Computed values

| crystal | space group | system | theory | maximum change in position of a host atom [Å] |
|---|---|---|---|---|
| trigonal zirconium ditelluride | P-3m1, no. 164 | neutral point defect Li_i, 27-atom supercell | PBE+D3(BJ) | 0.066 |
| orthorhombic CoKO2 | Cmme, no. 67 | neutral point defect K_i, 32-atom supercell | LDA | 0.454 |
| GeSiO4 | C2221 | neutral Si interstitial, 24-atom cell | PBEsol | 0.810 |
| trigonal PtSeTe | P3m1, no. 156 | neutral point defect Pt_i, 27-atom supercell | PBEsol | 0.243 |
| Ga2BiSe4 | P4/nnc | neutral Ga interstitial, 28-atom cell | r2SCAN | 0.049 |
| rhombohedral GaInNAs | R3m, no. 160 | neutral point defect N_i, (0001) biaxial strain ε = -1% (indexed on the ordered crystal's axes), 28 atoms per cell | PBE | 1.352 |
| tetragonal Al3AsSb2 | P-4m2, no. 115 | neutral point defect H_i, 24-atom supercell | PBE | 0.684 |
| rhombohedral indium | R-3m, no. 166 | neutral point defect H_i, 27-atom supercell | r2SCAN | 0.452 |
| hexagonal Sn2RbAsBr2 | P-6m2, no. 187 | neutral point defect Rb_i, 24-atom supercell | PBEsol | 2.324 |
| tetragonal ordered Ge2.5Si0.5N4 | I-4, no. 82 | neutral point defect Si_i, 28-atom supercell | PBE | 1.138 |
| tetragonal boron arsenide | I-4m2, no. 119 | neutral point defect O_i, 32-atom supercell at -0.8% (001) epitaxial strain | PBE | 0.502 |
| rhombohedral Na2FBr | R-3m, no. 166 | neutral point defect Na_i, 52-atom supercell | PBEsol | 1.675 |